Simulation summary

| compound | space group | system | theory | remark | total spin magnetic moment of the cell [μ_B] | highest spin moment of any atom [μ_B] |
|---|---|---|---|---|---|---|
| lithium niobite (NbLiO₂) | - | Co-for-Nb substitution (Co_{Nb}), 1 of 8 replaced | DFT (r2SCAN) | - | 4 | 2.457 |
| ordered Sn₀.₅Ge₂Si₀.₅N₄ | I4̄, No. 82 | In-for-Ge substitution (In_{Ge}), 1 of 8 replaced | TASK | - | 1 | 0.393 |
| In₃P₂As | P4̄m2, No. 115 | Fe-for-In substitution (Fe_{In}) (site 2 of 3), 1 of 24 replaced | DFT (PBEsol) | doubtful: the moment doesn't fit the electron count, so bands are partly filled on this k-mesh | 3.66 | 2.744 |
| Ba₂PoMnO₆ | Fm3̄m, No. 225 | neutral antisite Mn on the Po sublattice (Mn_{Po}), 40-atom supercell | DFT (r2SCAN) | not the ground state; doubtful: the moment doesn't fit the electron count, so bands are partly filled on this k-mesh | 15.44 | 3.086 |
| AgCu2MnSe4 | I-42m | Pb substituting for Ag, 1 in 4 | hybrid DFT (HSE06) | - | 10.5 | 3.926 |
| β-TeO₃ | - | Al-for-Te substitution (Al_{Te}), 1 of 8 replaced | r2SCAN+D3(BJ) | - | 3 | 0.417 |
| hexagonal GaInO₃ | P6₃/mmc, No. 194 | Ru-for-In substitution (Ru_{In}), 1 of 6 replaced | vdW-DF-cx | - | 1.062 | 0.860 |
| Sn₂PtFeNb₂ | I4̄2d, No. 122 | neutral Nb vacancy (V_{Nb}), 24-atom supercell | DFT (PBEsol) | doubtful: the moment doesn't fit the electron count, so bands are partly filled on this k-mesh | 1.323 | 0.902 |
| MnCrF5 | C2/c | Cd substituting for Cr, 16.7% Cd | r2SCAN+rVV10 | - | 44 | 4.243 |
| K2IrF6 | P-3m1 | Sr substituting for K, 1 in 6 | DFT (LDA) | - | 2 | 0.448 |
| VMoSe₄ | P3̄m1, No. 164 | Bi-for-vanadium substitution (Bi_{V}), 1 of 6 replaced | HSE06+D3(BJ) | - | 5.234 | 1.372 |
| ordered In₀.₅Ga₀.₅P₀.₇₅As₀.₂₅ | Cm, No. 8 | Pb-for-In substitution (Pb_{In}) (next to 4 P), 1 of 8 replaced | hybrid DFT (HSE06) | doubtful: a missing or small moment may come from starting with too little spin, or none | 0.000 | 0.000 |
| Nb2Sn3S6Se4 | P1 | V substituting for Sn (next to 4 S and 2 Se), 1 in 6 | r2SCAN+rVV10 | doubtful: the moment doesn't fit the electron count, so bands are partly filled on this k-mesh | 2.568 | 1.873 |
| SnVS₄ | P2₁/c, No. 14 | neutral S vacancy (Vac_{S}) (next to 1 S and 1 V), 24-atom supercell | HISS | - | 5.97 | 1.785 |
| γ-Ni₂SiO₄ | - | Cd-for-Ni substitution (Cd_{Ni}), 1 of 8 replaced | AM05+U | - | 14 | 1.774 |
| AlB₃N₄ | P4̄3m, No. 215 | neutral N vacancy (V_{N}), 64-atom supercell | N12 | - | 1 | 0.108 |